2H-NbSe2
functional: r2SCAN
spin polarisation of the current, negative for the minority spin: 21 %
lowest plasma frequency of any direction: 1.05 eV
highest plasma frequency of any direction: 1.35 eV
resistivity times mean free path: 78.3 10⁻¹⁶ Ω m²
resistivity times mean free path, along the best axis: 69.3 10⁻¹⁶ Ω m²
resistivity times mean free path, along the worst axis: 105.6 10⁻¹⁶ Ω m²

tetragonal CaMg2Au4 (space group I4/mmm)
functional: r2SCAN
spin polarisation of the current, negative for the minority spin: 0.00 %
lowest plasma frequency of any direction: 5.14 eV
highest plasma frequency of any direction: 5.59 eV
resistivity times mean free path: 16.6 10⁻¹⁶ Ω m²
resistivity times mean free path, along the best axis: 15.7 10⁻¹⁶ Ω m²
resistivity times mean free path, along the worst axis: 19.0 10⁻¹⁶ Ω m²

hexagonal In2Nb3Se4S2 (space group P-6m2)
functional: r2SCAN+rVV10
spin polarisation of the current, negative for the minority spin: 0.00 %
root-mean-square Fermi velocity: 3.19 10⁵ m/s
lowest plasma frequency of any direction: 1.11 eV
resistivity times mean free path: 41.4 10⁻¹⁶ Ω m²
resistivity times mean free path, along the best axis: 31.3 10⁻¹⁶ Ω m²
resistivity times mean free path, along the worst axis: 116.1 10⁻¹⁶ Ω m²

tetragonal HfNiAg (space group I4mm)
functional: r2SCAN
spin polarisation of the current, negative for the minority spin: 0.00 %
lowest plasma frequency of any direction: 3.31 eV
highest plasma frequency of any direction: 4.58 eV
resistivity times mean free path: 16.0 10⁻¹⁶ Ω m²
resistivity times mean free path, along the best axis: 14.2 10⁻¹⁶ Ω m²
resistivity times mean free path, along the worst axis: 21.3 10⁻¹⁶ Ω m²

L10 MnPd (space group P4/mmm)
functional: r2SCAN
spin polarisation of the current, negative for the minority spin: 0.00 %
lowest plasma frequency of any direction: 2.53 eV
highest plasma frequency of any direction: 2.90 eV
resistivity times mean free path: 41.3 10⁻¹⁶ Ω m²
resistivity times mean free path, along the best axis: 37.9 10⁻¹⁶ Ω m²
resistivity times mean free path, along the worst axis: 50.4 10⁻¹⁶ Ω m²

tetragonal Pd5InAl2 (space group I4/mmm)
functional: r2SCAN
spin polarisation of the current, negative for the minority spin: 0.00 %
lowest plasma frequency of any direction: 5.67 eV
highest plasma frequency of any direction: 6.71 eV
resistivity times mean free path: 11.2 10⁻¹⁶ Ω m²
resistivity times mean free path, along the best axis: 9.4 10⁻¹⁶ Ω m²
resistivity times mean free path, along the worst axis: 12.4 10⁻¹⁶ Ω m²

A15 Ti3Sb
functional: r2SCAN
spin polarisation of the current, negative for the minority spin: 15 %
lowest plasma frequency of any direction: 2.90 eV
highest plasma frequency of any direction: 2.90 eV
resistivity times mean free path: 19.6 10⁻¹⁶ Ω m²
resistivity times mean free path, along the best axis: 19.6 10⁻¹⁶ Ω m²
resistivity times mean free path, along the worst axis: 19.6 10⁻¹⁶ Ω m²

monoclinic Pr2W2C3 (space group C2/m)
functional: r2SCAN
spin polarisation of the current, negative for the minority spin: 0.00 %
lowest plasma frequency of any direction: 2.38 eV
highest plasma frequency of any direction: 3.52 eV
resistivity times mean free path: 26.7 10⁻¹⁶ Ω m²
resistivity times mean free path, along the best axis: 20.4 10⁻¹⁶ Ω m²
resistivity times mean free path, along the worst axis: 36.4 10⁻¹⁶ Ω m²

tetragonal ZrGeSb (space group P4/nmm)
functional: r2SCAN+D4
spin polarisation of the current, negative for the minority spin: 0.00 %
root-mean-square Fermi velocity: 7.23 10⁵ m/s
plasma frequency along a: 5.24 eV
plasma frequency along b: 5.24 eV
plasma frequency along c: 2.32 eV
lowest plasma frequency of any direction: 2.32 eV

hexagonal Mo4Ni3 (space group P6/mmm)
functional: r2SCAN
spin polarisation of the current, negative for the minority spin: -6 %
lowest plasma frequency of any direction: 4.43 eV
highest plasma frequency of any direction: 5.61 eV
resistivity times mean free path: 8.9 10⁻¹⁶ Ω m²
resistivity times mean free path, along the best axis: 7.3 10⁻¹⁶ Ω m²
resistivity times mean free path, along the worst axis: 9.9 10⁻¹⁶ Ω m²

rhombohedral Sr2CuGa (space group R3m)
functional: r2SCAN
spin polarisation of the current, negative for the minority spin: 18 %
lowest plasma frequency of any direction: 2.87 eV
highest plasma frequency of any direction: 3.34 eV
resistivity times mean free path: 26.2 10⁻¹⁶ Ω m²
resistivity times mean free path, along the best axis: 25.4 10⁻¹⁶ Ω m²
resistivity times mean free path, along the worst axis: 27.9 10⁻¹⁶ Ω m²

orthorhombic Bi2In3S7 (space group Cmc2_1)
functional: r2SCAN+rVV10
spin polarisation of the current, negative for the minority spin: 0.00 %
root-mean-square Fermi velocity: 2.85 10⁵ m/s
lowest plasma frequency of any direction: 1.06 eV
resistivity times mean free path: 62.6 10⁻¹⁶ Ω m²
resistivity times mean free path, along the best axis: 36.5 10⁻¹⁶ Ω m²
resistivity times mean free path, along the worst axis: 121.4 10⁻¹⁶ Ω m²

tetragonal CoGa3 (space group P4_2/mnm)
functional: r2SCAN
spin polarisation of the current, negative for the minority spin: 0.00 %
lowest plasma frequency of any direction: 2.50 eV
highest plasma frequency of any direction: 2.60 eV
resistivity times mean free path: 34.4 10⁻¹⁶ Ω m²
resistivity times mean free path, along the best axis: 31.2 10⁻¹⁶ Ω m²
resistivity times mean free path, along the worst axis: 36.3 10⁻¹⁶ Ω m²

tetragonal CaGa2Al2 (space group I4/mmm)
functional: r2SCAN
spin polarisation of the current, negative for the minority spin: 0.00 %
lowest plasma frequency of any direction: 3.11 eV
highest plasma frequency of any direction: 5.16 eV
resistivity times mean free path: 19.1 10⁻¹⁶ Ω m²
resistivity times mean free path, along the best axis: 15.8 10⁻¹⁶ Ω m²
resistivity times mean free path, along the worst axis: 32.8 10⁻¹⁶ Ω m²

rhombohedral LiY4Mg3 (space group R-3m)
functional: r2SCAN
spin polarisation of the current, negative for the minority spin: 1 %
lowest plasma frequency of any direction: 3.02 eV
highest plasma frequency of any direction: 3.09 eV
resistivity times mean free path: 16.4 10⁻¹⁶ Ω m²
resistivity times mean free path, along the best axis: 16.3 10⁻¹⁶ Ω m²
resistivity times mean free path, along the worst axis: 16.5 10⁻¹⁶ Ω m²

orthorhombic Y2Ni3 (space group Cmce)
functional: r2SCAN
spin polarisation of the current, negative for the minority spin: 0.00 %
lowest plasma frequency of any direction: 2.51 eV
highest plasma frequency of any direction: 2.80 eV
resistivity times mean free path: 20.7 10⁻¹⁶ Ω m²
resistivity times mean free path, along the best axis: 17.3 10⁻¹⁶ Ω m²
resistivity times mean free path, along the worst axis: 23.1 10⁻¹⁶ Ω m²

Zr2Al4C5 (space group R-3m)
functional: r2SCAN
spin polarisation of the current, negative for the minority spin: 0.00 %
lowest plasma frequency of any direction: 1.07 eV
highest plasma frequency of any direction: 2.74 eV
resistivity times mean free path: 40.2 10⁻¹⁶ Ω m²
resistivity times mean free path, along the best axis: 30.3 10⁻¹⁶ Ω m²
resistivity times mean free path, along the worst axis: 116.8 10⁻¹⁶ Ω m²

TlSe-type In0.5Ga0.5Se
functional: r2SCAN+rVV10
spin polarisation of the current, negative for the minority spin: 0.00 %
root-mean-square Fermi velocity: 2.48 10⁵ m/s
lowest plasma frequency of any direction: 0.41 eV
resistivity times mean free path: 672.1 10⁻¹⁶ Ω m²
resistivity times mean free path, along the best axis: 595.4 10⁻¹⁶ Ω m²
resistivity times mean free path, along the worst axis: 905.3 10⁻¹⁶ Ω m²

monoclinic K2Sb3S6 (space group C2/m)
functional: r2SCAN+rVV10
spin polarisation of the current, negative for the minority spin: 0.00 %
root-mean-square Fermi velocity: 2.26 10⁵ m/s
lowest plasma frequency of any direction: 0.51 eV
resistivity times mean free path: 37.6 10⁻¹⁶ Ω m²
resistivity times mean free path, along the best axis: 25.1 10⁻¹⁶ Ω m²
resistivity times mean free path, along the worst axis: 379.5 10⁻¹⁶ Ω m²

tetragonal RbSrNb2O6 (space group P4/mmm)
functional: r2SCAN
spin polarisation of the current, negative for the minority spin: 0.00 %
lowest plasma frequency of any direction: 3.61 eV
highest plasma frequency of any direction: 3.68 eV
resistivity times mean free path: 21.3 10⁻¹⁶ Ω m²
resistivity times mean free path, along the best axis: 21.3 10⁻¹⁶ Ω m²
resistivity times mean free path, along the worst axis: 21.4 10⁻¹⁶ Ω m²

YCu2Ge2 (space group I4/mmm)
functional: r2SCAN+rVV10
spin polarisation of the current, negative for the minority spin: 0.00 %
root-mean-square Fermi velocity: 8.03 10⁵ m/s
lowest plasma frequency of any direction: 4.41 eV
resistivity times mean free path: 18.3 10⁻¹⁶ Ω m²
resistivity times mean free path, along the best axis: 17.9 10⁻¹⁶ Ω m²
resistivity times mean free path, along the worst axis: 18.6 10⁻¹⁶ Ω m²

L10 PdZn (space group P4/mmm)
functional: r2SCAN
spin polarisation of the current, negative for the minority spin: 0.00 %
lowest plasma frequency of any direction: 6.36 eV
highest plasma frequency of any direction: 9.26 eV
resistivity times mean free path: 10.9 10⁻¹⁶ Ω m²
resistivity times mean free path, along the best axis: 7.2 10⁻¹⁶ Ω m²
resistivity times mean free path, along the worst axis: 14.7 10⁻¹⁶ Ω m²

triclinic Sb3SeS3 (space group P-1)
functional: r2SCAN+rVV10
spin polarisation of the current, negative for the minority spin: 0.00 %
root-mean-square Fermi velocity: 6.51 10⁵ m/s
lowest plasma frequency of any direction: 0.77 eV
resistivity times mean free path: 54.0 10⁻¹⁶ Ω m²
resistivity times mean free path, along the best axis: 21.5 10⁻¹⁶ Ω m²
resistivity times mean free path, along the worst axis: 327.4 10⁻¹⁶ Ω m²

Sc5Ga2Bi2 (space group Cmce)
functional: r2SCAN+rVV10
spin polarisation of the current, negative for the minority spin: 57 %
root-mean-square Fermi velocity: 1.64 10⁵ m/s
lowest plasma frequency of any direction: 0.66 eV
resistivity times mean free path: 80.4 10⁻¹⁶ Ω m²
resistivity times mean free path, along the best axis: 55.6 10⁻¹⁶ Ω m²
resistivity times mean free path, along the worst axis: 183.3 10⁻¹⁶ Ω m²

cubic CaIn5O8 (space group F-43m)
functional: r2SCAN
spin polarisation of the current, negative for the minority spin: 0.00 %
lowest plasma frequency of any direction: 2.66 eV
highest plasma frequency of any direction: 2.66 eV
resistivity times mean free path: 46.0 10⁻¹⁶ Ω m²
resistivity times mean free path, along the best axis: 46.0 10⁻¹⁶ Ω m²
resistivity times mean free path, along the worst axis: 46.0 10⁻¹⁶ Ω m²

ScTi4N4 (space group I4/m)
functional: r2SCAN
spin polarisation of the current, negative for the minority spin: 0.00 %
lowest plasma frequency of any direction: 3.02 eV
highest plasma frequency of any direction: 4.84 eV
resistivity times mean free path: 17.0 10⁻¹⁶ Ω m²
resistivity times mean free path, along the best axis: 11.2 10⁻¹⁶ Ω m²
resistivity times mean free path, along the worst axis: 23.0 10⁻¹⁶ Ω m²

orthorhombic Sc2CoP (space group Amm2)
functional: r2SCAN
spin polarisation of the current, negative for the minority spin: 0.00 %
lowest plasma frequency of any direction: 1.64 eV
highest plasma frequency of any direction: 3.16 eV
resistivity times mean free path: 27.3 10⁻¹⁶ Ω m²
resistivity times mean free path, along the best axis: 15.6 10⁻¹⁶ Ω m²
resistivity times mean free path, along the worst axis: 56.0 10⁻¹⁶ Ω m²

orthorhombic NbWNi6 (space group Pmm2)
functional: r2SCAN
spin polarisation of the current, negative for the minority spin: 0.00 %
lowest plasma frequency of any direction: 2.36 eV
highest plasma frequency of any direction: 4.24 eV
resistivity times mean free path: 14.7 10⁻¹⁶ Ω m²
resistivity times mean free path, along the best axis: 9.0 10⁻¹⁶ Ω m²
resistivity times mean free path, along the worst axis: 26.3 10⁻¹⁶ Ω m²

tetragonal SrMgIn3 (space group I-4m2)
functional: r2SCAN
spin polarisation of the current, negative for the minority spin: 0.00 %
lowest plasma frequency of any direction: 3.11 eV
highest plasma frequency of any direction: 4.75 eV
resistivity times mean free path: 25.5 10⁻¹⁶ Ω m²
resistivity times mean free path, along the best axis: 20.9 10⁻¹⁶ Ω m²
resistivity times mean free path, along the worst axis: 45.4 10⁻¹⁶ Ω m²

tetragonal ZrGeTe (space group P4/nmm)
functional: r2SCAN+D4
spin polarisation of the current, negative for the minority spin: 0.00 %
root-mean-square Fermi velocity: 7.22 10⁵ m/s
plasma frequency along a: 3.94 eV
plasma frequency along b: 3.94 eV
plasma frequency along c: 1.33 eV
lowest plasma frequency of any direction: 1.33 eV

Ni2In-type Co2Ge
functional: r2SCAN
spin polarisation of the current, negative for the minority spin: 0.00 %
lowest plasma frequency of any direction: 2.66 eV
highest plasma frequency of any direction: 2.68 eV
resistivity times mean free path: 17.2 10⁻¹⁶ Ω m²
resistivity times mean free path, along the best axis: 15.4 10⁻¹⁶ Ω m²
resistivity times mean free path, along the worst axis: 18.3 10⁻¹⁶ Ω m²

orthorhombic Rh4SnSb (space group Pmn2_1)
functional: r2SCAN
spin polarisation of the current, negative for the minority spin: 0.00 %
lowest plasma frequency of any direction: 2.42 eV
highest plasma frequency of any direction: 2.95 eV
resistivity times mean free path: 18.9 10⁻¹⁶ Ω m²
resistivity times mean free path, along the best axis: 15.0 10⁻¹⁶ Ω m²
resistivity times mean free path, along the worst axis: 22.2 10⁻¹⁶ Ω m²